Simulation summary

harmonic transition-state theory on r2SCAN+rVV10//rev-vdW-DF2 gives the reaction Al(CH3CH(CH2)CH3)2Cl* → Al(CH3CH(CH2)CH3)Cl* + CH3CH(CH2)CH3* on Al-terminated D023-ZrAl3(110) (remark: the same calculation in rev-vdW-DF2 missed its lab check on barriers; no saddle, as the path falls straight to the products) a log10 k_fwd (s⁻¹) at 200 °C of 13.0, a log10 k_fwd (s⁻¹) at 300 °C of 13.0, a log10 k_fwd (s⁻¹) at 400 °C of 12.9, a log10 of the reverse rate coefficient in s⁻¹ per surface site at 300 °C, for unit coverages of the reacting species of 10.3 and a log10 γ at 300 °C, γ = reaction probability per gas-surface collision of 0.0.

harmonic transition-state theory on r2SCAN+rVV10//rev-vdW-DF2 gives dissociation of adsorbed CH2NH into CH2N* and H* on Al-terminated NiAl(100) (remark: the same calculation in rev-vdW-DF2 missed its lab check on barriers) a log10 k_fwd (s⁻¹) at 200 °C of -5.9, a log10 k_fwd (s⁻¹) at 300 °C of -2.5, a log10 k_fwd (s⁻¹) at 400 °C of -0.1, a log10 of the reverse rate coefficient in s⁻¹ per surface site at 300 °C, for unit coverages of the reacting species of -0.2 and a log10 γ at 300 °C, γ = reaction probability per gas-surface collision of 0.0.

harmonic transition-state theory on RPBE//rev-vdW-DF2 predicts that the reaction AlI3* → AlI2* + I* on Al/Rh-terminated RhAl(110) precovered with 3.0 PF3 per nm² (1.01 nm² cell) (remark: a bond is so stretched that an adsorbate may be little more than its pieces; an adsorbed state may be short-lived; it may split as it lands; the layer rearranges into a higher form than its reference, and a lower one may exist; no saddle, as the path falls straight to the products; may be too fast, as any rise to the separated fragments isn't counted) has a log10 k_fwd (s⁻¹) at 200 °C of 10.6, a log10 k_fwd (s⁻¹) at 300 °C of 11.0 and a log10 k_fwd (s⁻¹) at 400 °C of 11.2.

harmonic transition-state theory on r2SCAN+rVV10//rev-vdW-DF2 predicts that the reaction HCOOH* → HCO* + OH* on Rh(211) precovered with 1.7 acac per nm² (1.78 nm² cell, acac: acetylacetonate) (remark: the same calculation in rev-vdW-DF2 missed its lab check on clean surfaces' barriers; the slab's lower magnetic state isn't used) has a log10 k_fwd (s⁻¹) at 200 °C of 7.3, a log10 k_fwd (s⁻¹) at 300 °C of 8.1, a log10 k_fwd (s⁻¹) at 400 °C of 8.7 and a log10 of the reverse rate coefficient in s⁻¹ per surface site at 300 °C, for unit coverages of the reacting species of 2.2.

harmonic transition-state theory on rev-vdW-DF2 predicts that bond scission in adsorbed SiCl3I yielding SiCl3* + I* on the Si/Ti-terminated (131) plane of the C54 polymorph of TiSi2 (Miller indices for a < b < c) (remark: this method missed its lab check on barriers; an adsorbate has partly split; it probably has a faster way to split) has a log10 k_fwd (s⁻¹) at 200 °C of 10.1, a log10 k_fwd (s⁻¹) at 300 °C of 10.4 and a log10 k_fwd (s⁻¹) at 400 °C of 10.7.

harmonic transition-state theory on optB88-vdW//rev-vdW-DF2 gives the elementary step CNH* → CN* + H* on the Si-precovered (15.3 per nm²) Si-terminated IrSi(011) surface, axes b < a < c (simulation cell of 1.57 nm² in the surface plane) (remark: the same calculation in rev-vdW-DF2 missed its lab check on clean surfaces' barriers; the surface itself rearranges; an adsorbed state may be short-lived; the barrier may be far too high, as the path may not begin at the reactant's lowest pose; the layer is metastable) a log10 k_fwd (s⁻¹) at 200 °C of 4.0, a log10 k_fwd (s⁻¹) at 300 °C of 5.8 and a log10 k_fwd (s⁻¹) at 400 °C of 7.1.

harmonic transition-state theory on optB88-vdW//rev-vdW-DF2 predicts that the decomposition of chemisorbed or physisorbed SiH2Cl to surface-bound SiH2 and Cl on Si/Ti-terminated Ti5Si3(0001) (remark: the same calculation in rev-vdW-DF2 missed its lab check on barriers; the program warned about an electronic state; the barrier may be too low, as DFT didn't follow the whole path) has a log10 k_fwd (s⁻¹) at 200 °C of 8.8, a log10 k_fwd (s⁻¹) at 300 °C of 9.5, a log10 k_fwd (s⁻¹) at 400 °C of 9.9 and a log10 of the reverse rate coefficient in s⁻¹ per surface site at 300 °C, for unit coverages of the reacting species of 0.5.

harmonic transition-state theory on rev-vdW-DF2 predicts that Ta(CH3O)2(NH2)* → Ta(CH3O)2* + NH2* on the N-terminated ε-TaN(10-11) surface (remark: this method missed its lab check on barriers) has a log10 k_fwd (s⁻¹) at 200 °C of 7.8, a log10 k_fwd (s⁻¹) at 300 °C of 8.9, a log10 k_fwd (s⁻¹) at 400 °C of 9.7 and a log10 of the reverse rate coefficient in s⁻¹ per surface site at 300 °C, for unit coverages of the reacting species of 4.2.

harmonic transition-state theory on RPBE//rev-vdW-DF2 gives the Al(C2H5)3* → Al(C2H5)2* + C2H5* step on an Al-terminated θ-CuAl2(001) slab carrying 1.1 co-adsorbed hfac per nm² (1.83 nm² cell, hfac: hexafluoroacetylacetonate) (remark: the surface itself rearranges; may be too fast, as any rise to the separated fragments isn't counted; the reactant is unbound in this method, so this means little) a log10 k_fwd (s⁻¹) at 200 °C of 10.5, a log10 k_fwd (s⁻¹) at 300 °C of 10.7 and a log10 k_fwd (s⁻¹) at 400 °C of 10.9.

harmonic transition-state theory on RPBE//rev-vdW-DF2 predicts that the decomposition of chemisorbed or physisorbed CHCHCHCH to surface-bound CHCHCCH and H on Hf/N-terminated HfN(100) has a log10 k_fwd (s⁻¹) at 200 °C of 1.8, a log10 k_fwd (s⁻¹) at 300 °C of 3.8, a log10 k_fwd (s⁻¹) at 400 °C of 5.3 and a log10 of the reverse rate coefficient in s⁻¹ per surface site at 300 °C, for unit coverages of the reacting species of 5.0.

harmonic transition-state theory on RPBE//rev-vdW-DF2 predicts that H loss from adsorbed AlH(CH3)2 to give Al(CH3)2* and H* on the Al/Ir termination of IrAl(110) after preadsorption of 7.8 CH3/nm² (simulation cell of 1.02 nm² in the surface plane) (remark: an adsorbed state may be short-lived; the surface itself rearranges; the layer rearranges into a higher form than its reference, and a lower one may exist; the reactant is unbound in this method, so this means little) has a log10 k_fwd (s⁻¹) at 200 °C of -8.4, a log10 k_fwd (s⁻¹) at 300 °C of -5.1 and a log10 k_fwd (s⁻¹) at 400 °C of -2.7.

harmonic transition-state theory on r2SCAN+rVV10//rev-vdW-DF2 gives the reaction HfCp2Cl2* + H* → HfCpCl2* + CpH* on Si-terminated HfSi(210) (axes b < c < a) (remark: the same calculation in rev-vdW-DF2 missed its lab check on barriers; the path may rise further; a lower path, on which other bonds change too, may exist; only an estimate, as no saddle converged) a log10 of the forward rate constant in s⁻¹ at 200 °C, per site at unit coverages of -3.4, a log10 of the forward rate constant in s⁻¹ at 300 °C, per site at unit coverages of -0.6, a log10 of the forward rate constant in s⁻¹ at 400 °C, per site at unit coverages of 1.4 and a log10 of the reverse rate coefficient in s⁻¹ per surface site at 300 °C, for unit coverages of the reacting species of -0.9.

harmonic transition-state theory on optB88-vdW//rev-vdW-DF2 predicts that the reaction MoO2I2* + Si* → MoO2I* + SiI* on the Mo(111) surface (remark: the same calculation in rev-vdW-DF2 missed its lab check on barriers; a bond is so stretched that an adsorbate may be little more than its pieces; no saddle, and the path may rise further; a reactant or product has no intact minimum) has a log10 of the forward rate constant in s⁻¹ at 200 °C, per site at unit coverages of -1.3, a log10 of the forward rate constant in s⁻¹ at 300 °C, per site at unit coverages of 1.0 and a log10 of the forward rate constant in s⁻¹ at 400 °C, per site at unit coverages of 2.7.

harmonic transition-state theory on rev-vdW-DF2 predicts that decomposition of adsorbed CHC(C)CHCHC to adsorbed CHCCHCHC and adsorbed atomic carbon on Al-terminated Ni2Al3(10-11) (remark: this method missed its lab check on barriers) has a log10 k_fwd (s⁻¹) at 200 °C of 2.3, a log10 k_fwd (s⁻¹) at 300 °C of 4.2, a log10 k_fwd (s⁻¹) at 400 °C of 5.5 and a log10 of the reverse rate coefficient in s⁻¹ per surface site at 300 °C, for unit coverages of the reacting species of -3.1.

harmonic transition-state theory on rev-vdW-DF2 predicts that the dissociation step *W(CH2)(CH3)5 → *W(CH3)5 + *CH2 on the (110) facet of W (remark: this method missed its lab check on barriers) has a log10 k_fwd (s⁻¹) at 200 °C of 12.3, a log10 k_fwd (s⁻¹) at 300 °C of 12.4 and a log10 k_fwd (s⁻¹) at 400 °C of 12.5.

harmonic transition-state theory on r2SCAN+rVV10//rev-vdW-DF2 predicts that the surface reaction RuF* → Ru* + F* on the Al/Ru-terminated RuAl(110) surface (remark: the same calculation in rev-vdW-DF2 missed its lab check on barriers; the saddle has no imaginary mode on a rigid slab; the slab's lower magnetic state isn't used) has a log10 k_fwd (s⁻¹) at 200 °C of 8.0, a log10 k_fwd (s⁻¹) at 300 °C of 8.8, a log10 k_fwd (s⁻¹) at 400 °C of 9.3 and a log10 of the reverse rate coefficient in s⁻¹ per surface site at 300 °C, for unit coverages of the reacting species of 11.2.